With r2SCAN-D4/SMD//B3LYP-D4, we obtain for the aqueous cleavage of the Si-O bond of SiF2-O in the ring SiF2O(SiH2O)2 (a cluster model of strained SiO2) by acid hydrolysis with H3O⁺ (3 further explicit waters, etchant at 1 mol/L, associative path) (remark: this method missed its lab check; probably too high, as the hydronium must stay beside the bond) a Gibbs energy barrier at 25 °C (largest rise from the reactants or any minimum reached first) of 69.7 kJ/mol and a log10 of the Eyring rate per bond in s⁻¹ (25 °C, 1 mol/L of etchant) of 0.6.
Calculations on aqueous Si-C bond breaking with water as the reactant (Si(CH2SiH3)F2-CH2SiH3 cluster for SiC or SiCO) (3 further explicit waters, in pure water, direct path with no adduct) with ωB97M-V/SMD//B3LYP-D4 (remark: this method missed its lab check) yield a Gibbs energy barrier at 25 °C (largest rise from the reactants or any minimum reached first) of 170.2 kJ/mol and a log10 of the Eyring rate per bond in s⁻¹ (25 °C, in pure water) of -17.0.
Calculations on the aqueous oxidation of the Ge-H bond of Ge(GeH3)F2-H (a cluster model of germanium) by HO2⁻ (3 further explicit waters, etchant at 1 mol/L, an alternative to the lowest path found, multistep oxidation) with r2SCAN-D4/SMD//B3LYP-D4 (remark: this method missed its lab check; ωB97M-V's barriers for Ge and SiGe are far above those from measured etch rates) yield a Gibbs energy barrier at 25 °C (largest rise from the reactants or any minimum reached first) of 66.4 kJ/mol.
Calculations on Si-Si bond cleavage in SiH(OSiH3)(SiH3)-SiH3 (a cluster model of the native oxide on silicon) by OH⁻ in aqueous solution (3 further explicit waters, etchant at 1 mol/L, associative path) with LC-ωPBE-D3(BJ)/SMD//B3LYP-D4 (remark: this method missed its lab check; rough, as its top isn't a saddle) yield a Gibbs energy barrier at 25 °C (largest rise from the reactants or any minimum reached first) of 38.1 kJ/mol and a log10 of the Eyring rate per bond in s⁻¹ (25 °C, 1 mol/L of etchant) of 6.1.
With r2SCAN-D4/SMD//B3LYP-D4, we obtain for the Si–C cleavage reaction of Si(OH)2F-CH2SiH3 (a cluster modeling SiC or SiCO) with HF in water (3 further explicit waters, etchant at 1 mol/L, a second alternative to the lowest path found, associative path) (remark: this method missed its lab check) a Gibbs energy barrier at 25 °C (largest rise from the reactants or any minimum reached first) of 138.4 kJ/mol.
Calculations on the acid-hydrolytic rupture of the Si–N linkage of Si(OH)3-NH2 (a molecular model of silicon nitride) by H3O⁺ in aqueous media (4 further explicit waters, etchant at 1 mol/L, associative path) with LC-ωPBE-D3(BJ)/SMD//B3LYP-D4 (remark: this method missed its lab check; ωB97M-V's Si-N barriers are far below those from measured etch rates) yield a Gibbs energy barrier at 25 °C (largest rise from the reactants or any minimum reached first) of 30.3 kJ/mol and a log10 of the Eyring rate per bond in s⁻¹ (25 °C, 1 mol/L of etchant) of 7.5.
Calculations on the hydrolytic cleavage of the Si-C bond in aqueous Si(OSiH3)2(OH)-CH3 (a cluster representing a low-k OSG dielectric) (3 further explicit waters, in pure water, associative path) with ωB97M-V/C-PCM//B3LYP-D4 (remark: this method missed its lab check) yield a Gibbs energy barrier at 25 °C (largest rise from the reactants or any minimum reached first) of 211.6 kJ/mol and a log10 of the Eyring rate per bond in s⁻¹ (25 °C, in pure water) of -24.3.
Calculations on Ge-H bond cleavage in Ge(SiH3)3-H (SiGe cluster model) by aqueous HF (3 further explicit waters, etchant at 1 mol/L, direct path with no adduct) with LC-ωPBE-D3(BJ)/SMD//B3LYP-D4 (remark: this method missed its lab check; ωB97M-V's barriers for Ge and SiGe are far above those from measured etch rates) yield a Gibbs energy barrier at 25 °C (largest rise from the reactants or any minimum reached first) of 151.3 kJ/mol and a log10 of the Eyring rate per bond in s⁻¹ (25 °C, 1 mol/L of etchant) of -13.7.
With r2SCAN-D4/SMD//B3LYP-D4, we obtain for the aqueous oxidation of the Ge-Ge bond of GeH(OH)2-GeH3 (a cluster model of germanium) by H2O2 (3 further explicit waters, etchant at 1 mol/L, multistep oxidation) (remark: this method missed its lab check; a lower path may exist; ωB97M-V's barriers for Ge and SiGe are far above those from measured etch rates) a Gibbs energy barrier at 25 °C (largest rise from the reactants or any minimum reached first) of 91.5 kJ/mol and a log10 of the Eyring rate per bond in s⁻¹ (25 °C, 1 mol/L of etchant) of -3.2.
With ωB97M-V/C-PCM//B3LYP-D4, we obtain for the aqueous cleavage of the Si-Si bond of Si(SiH3)(PH2)(OH)-SiH3 (a cluster model of silicon with phosphorus) by HF2⁻ (3 further explicit waters, etchant at 1 mol/L, an alternative to the lowest path found, associative path) (remark: this method missed its lab check) a Gibbs energy barrier at 25 °C (largest rise from the reactants or any minimum reached first) of 72.1 kJ/mol.
With ωB97M-V/C-PCM//B3LYP-D4, we obtain for the aqueous cleavage of the Si-O bond of Si(OH)3-OSi(OH)3 (a cluster model of SiO2) by HCl (3 further explicit waters, etchant at 1 mol/L, its parts already together, associative path) (remark: this method missed its lab check) a Gibbs energy barrier at 25 °C (largest rise from the reactants or any minimum reached first) of 76.5 kJ/mol and a log10 of the Eyring rate per bond in s⁻¹ (25 °C, 1 mol/L of preassociated etchant) of -0.6.
Calculations on the Si–N scission reaction between F⁻ and a water-solvated silicon nitride cluster (Si(NH2)F2-NHSiH3) (3 further explicit waters, etchant at 1 mol/L, associative path) with LC-ωPBE-D3(BJ)/SMD//B3LYP-D4 (remark: this method missed its lab check; ωB97M-V's Si-N barriers are far below those from measured etch rates) yield a Gibbs energy barrier at 25 °C (largest rise from the reactants or any minimum reached first, even off the path) of 62.6 kJ/mol and a log10 of the Eyring rate per bond in s⁻¹ (25 °C, 1 mol/L of etchant) of 1.8.
With PBE0-D3(BJ)/SMD//B3LYP-D4, we obtain for the aqueous oxidation of the Si-Si bond of SiH3-SiH3 (a cluster model of silicon) by HO2⁻ (3 further explicit waters, etchant at 1 mol/L, an alternative to the lowest path found, multistep oxidation) (remark: this method missed its lab check) a Gibbs energy barrier at 25 °C (largest rise from the reactants or any minimum reached first) of 50.6 kJ/mol.
With LC-ωPBE-D3(BJ)/SMD//B3LYP-D4, we obtain for the aqueous cleavage of the Ge-O bond of Ge(OH)3-OSiH3 (a cluster model of SiGe's oxide) by Cl⁻ (3 further explicit waters, etchant at 1 mol/L, associative path) (remark: this method missed its lab check) a Gibbs energy barrier at 25 °C (largest rise from the reactants or any minimum reached first) of 82.7 kJ/mol and a log10 of the Eyring rate per bond in s⁻¹ (25 °C, 1 mol/L of etchant) of -1.7.
Calculations on the aqueous cleavage of the Zn-O bond of Zn(OH)(H2O)2-OSn(OH)3 (a cluster model of an oxide of In, Ga, Zn or Sn, such as IGZO or ITO) by H2O2 (keeping its O-O bond) (3 further explicit waters, etchant at 1 mol/L, an alternative to the lowest path found, a path on which the metal first binds the new group) with r2SCAN-D4/SMD//B3LYP-D4 (remark: this method missed its lab check; rough, as a constrained structure stands in for a saddle; the metal has fewer neighbors than in many solids, so may react far more easily than its film; the metal may hold too few waters; ωB97M-V's barriers on metals are below measured ones; forms with a further bridge, which can be much lower, were left out) yield a Gibbs energy barrier at 25 °C (largest rise from the reactants or any minimum reached first) of 23.6 kJ/mol.
Calculations on H3PO4 attack on a SiF3-OSi(OH)3 cluster representing SiO2 with Si–O bond rupture in aqueous medium (3 further explicit waters, etchant at 1 mol/L, associative path) with PBE0-D3(BJ)/SMD//B3LYP-D4 (remark: this method missed its lab check) yield a Gibbs energy barrier at 25 °C (largest rise from the reactants or any minimum reached first) of 44.6 kJ/mol and a log10 of the Eyring rate per bond in s⁻¹ (25 °C, 1 mol/L of etchant) of 5.0.
With PBE0-D3(BJ)/SMD//B3LYP-D4, we obtain for the Si(NH2)2F-NHSiH3 + H2SO4 reaction in water (Si–N bond breaking, silicon nitride cluster model) (3 further explicit waters, etchant at 1 mol/L, its parts already together, a second alternative to the lowest path found, associative path) (remark: this method missed its lab check; the vibrations don't confirm a saddle; ωB97M-V's Si-N barriers are far below those from measured etch rates) a Gibbs energy barrier at 25 °C (largest rise from the reactants or any minimum reached first) of 37.6 kJ/mol.
Calculations on cleavage by HF in water of the Si–N bond of a corner SiF-NH unit in the silicon nitride cage cluster Si4(NH)6 with its remaining corners capped by H (3 further explicit waters, etchant at 1 mol/L, associative path) with r2SCAN-D4/SMD//B3LYP-D4 (remark: this method missed its lab check; ωB97M-V's Si-N barriers are far below those from measured etch rates) yield a Gibbs energy barrier at 25 °C (largest rise from the reactants or any minimum reached first) of 30.5 kJ/mol and a log10 of the Eyring rate per bond in s⁻¹ (25 °C, 1 mol/L of etchant) of 7.5.
With LC-ωPBE-D3(BJ)/SMD//B3LYP-D4, we obtain for In–Sb oxidation by H2O2(aq) in InSb modeled as the InCl2(H2O)-SbH2 cluster (3 further explicit waters, etchant at 1 mol/L, multistep oxidation) (remark: this method missed its lab check; B3LYP-D4 and ωB97M-V disagree, so the saddle may be misplaced; the metal has fewer neighbors than in many solids, so may react far more easily than its film; the metal may hold too few waters; ωB97M-V's barriers on metals are below measured ones) a Gibbs energy barrier at 25 °C (largest rise from the reactants or any minimum reached first) of 137.4 kJ/mol and a log10 of the Eyring rate per bond in s⁻¹ (25 °C, 1 mol/L of etchant) of -11.3.
Calculations on Si(OSiH3)2(OH)–OSiH3 + H2O (aqueous Si–O cleavage assisted by HF, SiO2 cluster model) (3 further explicit waters, etchant at 1 mol/L, associative path) with PBE0-D3(BJ)/SMD//B3LYP-D4 (remark: this method missed its lab check) yield a Gibbs energy barrier at 25 °C (largest rise from the reactants or any minimum reached first) of 85.3 kJ/mol and a log10 of the Eyring rate per bond in s⁻¹ (25 °C, 1 mol/L of etchant) of -2.1.
With r2SCAN-D4/SMD//B3LYP-D4, we obtain for the breaking of the Al-Sb bond in a cluster model of AlSb, Al(OH)2(H2O)-SbH2, on reaction with OH⁻ in the aqueous phase (3 further explicit waters, etchant at 1 mol/L, hydrolysis) (remark: this method missed its lab check; the metal has fewer neighbors than in many solids, so may react far more easily than its film; the metal may hold too few waters; ωB97M-V's barriers on metals are below measured ones) a Gibbs energy barrier at 25 °C (largest rise from the reactants or any minimum reached first) of 5.7 kJ/mol and a log10 of the Eyring rate per bond in s⁻¹ (25 °C, 1 mol/L of etchant) of 11.8.
With r2SCAN-D4/SMD//B3LYP-D4, we obtain for aqueous Si–N hydrolysis of the Si(NH2)3-NH2 cluster model of SiN_x with water as the attacking species (3 further explicit waters, in pure water, associative path) (remark: this method missed its lab check; ωB97M-V's Si-N barriers are far below those from measured etch rates) a Gibbs energy barrier at 25 °C (largest rise from the reactants or any minimum reached first) of 62.8 kJ/mol and a log10 of the Eyring rate per bond in s⁻¹ (25 °C, in pure water) of 1.8.
Calculations on the aqueous cleavage of the Ge-Si bond of GeH(GeH3)2-SiH3 (a cluster model of SiGe) by F⁻ (3 further explicit waters, etchant at 1 mol/L, direct path with no adduct) with LC-ωPBE-D3(BJ)/SMD//B3LYP-D4 (remark: this method missed its lab check; ωB97M-V's barriers for Ge and SiGe are far above those from measured etch rates) yield a Gibbs energy barrier at 25 °C (largest rise from the reactants or any minimum reached first) of 192.6 kJ/mol and a log10 of the Eyring rate per bond in s⁻¹ (25 °C, 1 mol/L of etchant) of -20.9.
With PBE0-D3(BJ)/SMD//B3LYP-D4, we obtain for low-k OSG hydrolysis in water with H3PO4 assisting (cluster Si(CH3)3-OSiH3, Si-O bond broken) (3 further explicit waters, etchant at 1 mol/L, direct path with no adduct) (remark: this method missed its lab check) a Gibbs energy barrier at 25 °C (largest rise from the reactants or any minimum reached first) of 102.2 kJ/mol and a log10 of the Eyring rate per bond in s⁻¹ (25 °C, 1 mol/L of etchant) of -5.1.
Calculations on the HF-facilitated reaction of water with SiCl3-Cl that breaks the Si–Cl bond in aqueous solution (3 further explicit waters, etchant at 1 mol/L, an alternative to the lowest path found, associative path) with PBE0-D3(BJ)/SMD//B3LYP-D4 (remark: this method missed its lab check) yield a Gibbs energy barrier at 25 °C (largest rise from the reactants or any minimum reached first) of 61.0 kJ/mol.
With ωB97M-V/SMD//B3LYP-D4, we obtain for the aqueous cleavage of the Si-C bond of Si(OH)3-CH2NH2 (a cluster model of a low-k film, as made or after a plasma) by HF2⁻ (3 further explicit waters, etchant at 1 mol/L, associative path) (remark: this method missed its lab check; B3LYP-D4 and ωB97M-V disagree, so the saddle may be misplaced) a Gibbs energy barrier at 25 °C (largest rise from the reactants or any minimum reached first) of 104.7 kJ/mol, a log10 of the Eyring rate per bond in s⁻¹ (25 °C, 1 mol/L of etchant) of -5.5 and a log10 of the second-order Eyring rate constant per bond in L mol⁻¹ s⁻¹ (25 °C, dilute limit) of -2.3.
Calculations on aqueous acid attack by H3O⁺ on cluster-modeled GeTe (GeH2(OH)-TeGeH3) with hydrolytic Ge-Te bond rupture (3 further explicit waters, etchant at 1 mol/L, an alternative to the lowest path found, associative path) with PBE0-D3(BJ)/SMD//B3LYP-D4 (remark: this method missed its lab check; probably too high, as the hydronium must stay beside the bond) yield a Gibbs energy barrier at 25 °C (largest rise from the reactants or any minimum reached first) of 105.3 kJ/mol.
Calculations on OH⁻-induced Si–O scission of SiF3-OSi(NH2)3 (SiON cluster model) in water (3 further explicit waters, etchant at 1 mol/L, an alternative to the lowest path found, associative path) with PBE0-D3(BJ)/SMD//B3LYP-D4 (remark: this method missed its lab check) yield a Gibbs energy barrier at 25 °C (largest rise from the reactants or any minimum reached first) of 62.8 kJ/mol.
With LC-ωPBE-D3(BJ)/SMD//B3LYP-D4, we obtain for the aqueous cleavage of the Si-O bond of Si(OSiH3)3-OH (a cluster model of SiO2) by OH⁻ (3 further explicit waters, etchant at 1 mol/L, associative path) (remark: this method missed its lab check) a Gibbs energy barrier at 25 °C (largest rise from the reactants or any minimum reached first) of 73.2 kJ/mol and a log10 of the Eyring rate per bond in s⁻¹ (25 °C, 1 mol/L of etchant) of 0.0.
Calculations on the aqueous cleavage of the B-O bond of B(OH)2-OSi(OH)3 (a cluster model of borosilicate glass) by OH⁻ (3 further explicit waters, etchant at 1 mol/L, associative path) with r2SCAN-D4/SMD//B3LYP-D4 (remark: this method missed its lab check) yield a Gibbs energy barrier at 25 °C (largest rise from the reactants or any minimum reached first) of 41.6 kJ/mol and a log10 of the Eyring rate per bond in s⁻¹ (25 °C, 1 mol/L of etchant) of 5.5.
With LC-ωPBE-D3(BJ)/SMD//B3LYP-D4, we obtain for Si–Si bond oxidation by H2O2 in the presence of HF in water (SiH(SiH3)2-SiH3 cluster model of Si) (3 further explicit waters, etchant at 1 mol/L, its parts already together, an alternative to the lowest path found, one-step oxidation) (remark: this method missed its lab check) a Gibbs energy barrier at 25 °C (largest rise from the reactants or any minimum reached first) of 150.9 kJ/mol.
Calculations on acidic hydrolysis of [B(OH)3-F]⁻ at the B-F bond by H3O⁺(aq) (3 further explicit waters, etchant at 1 mol/L, dissociative path) with ωB97M-V/C-PCM//B3LYP-D4 (remark: this method missed its lab check) yield a Gibbs energy barrier at 25 °C (largest rise from the reactants or any minimum reached first) of 44.8 kJ/mol and a log10 of the Eyring rate per bond in s⁻¹ (25 °C, 1 mol/L of etchant) of 5.0.